Calculations on a Ba3ZnO4(10-11) slab [R-3c] (terminated by a half-occupied layer of BaZnO over Ba) with r²SCAN yield an outward relaxation of surface Zn atoms relative to the slab center of 0.43 angstrom, an outward relaxation of surface O atoms relative to the slab center of -0.06 angstrom and an outward relaxation of surface Ba atoms relative to the slab center of 0.03 angstrom.
With r²SCAN with HSE06 band edges, we obtain for a S-on-Zn antisite in ZnP2S6 [C2/c] (at the allowed chemical potentials that minimize its formation energy) (remark: further charges may be stable) a defect formation energy at mid-gap of 1.17 eV.
With r²SCAN, we obtain for a V2Fe3Ge2(01-15) slab [R3m] (terminated by V over Fe and Ge, from the bulk band edges) an electron affinity of 3.94 eV.
Calculations on a neutral missing Te atom in BiSbTe3 [P2/m] (Wyckoff position 2n (0.28, 0.5, 0.36), Te-rich limit) with r²SCAN+rVV10 yield an energy of formation of 1.65 eV.
With r²SCAN, we obtain for an InF3(01-12) slab [R-3c] (terminated by a half-occupied layer of F over F and In) an E_surf of 0.78 J m-2.
Calculations on Ga vacancy in Ga3AlN4 [Cm] (site 2a at 0.25 0 0.58) with r²SCAN with HSE06 band edges yield an unpaired-spin count for q = +3 of 0.00, an unpaired-spin count for q = +1 of 0.00, an unpaired-spin count for q = 0 of 3, an unpaired-spin count for q = -1 of 2, an unpaired-spin count for q = -2 of 1 and an unpaired-spin count for q = -3 of 0.00.
With r²SCAN, we obtain for a LaGe5(011) slab [Immm] (terminated by a half-occupied layer of La over Ge) an outward relaxation of surface La atoms relative to the slab center of -0.37 angstrom.
With r²SCAN, we obtain for the (100) surface of BaIrGe3 [I4mm] (ending in BaIrGe3 over BaIrGe3) an E_surf of 0.86 J m-2.